With PBEsol, we obtain for CaAl2Si2-type Mg₂BaAs₂ a cell volume per atom of 26 Å³ per atom.

With PBE, we obtain for fluorite-type Sn₂Pt (+3% uniaxial strain along [111], other dimensions held) a near-Fermi-level density of states (DOS, window half-width ≈ 0.2 eV) of 0.359 states/eV per atom and an average Fermi velocity of 8.759 10⁵ m/s.

With PBEsol, we obtain for Al₃Ba₃SiGe₂H₃ (R3) a density ρ of 4.511 g/cm3, a mean nearest-neighbour distance of 2.145 Å, an a-axis length of 7.479 Å, a lattice constant c of 15.26 Å, a mean Ge–neighbor distance (3 nearest neighbors) of 2.537 Å and a mean Si–neighbor distance (3 nearest neighbors) of 2.509 Å.

With PBEsol, we obtain for rock-salt SnAs (at 4.5 GPa) (remark: without LO-TO splitting) a highest Γ-point phonon frequency of 121 cm-1.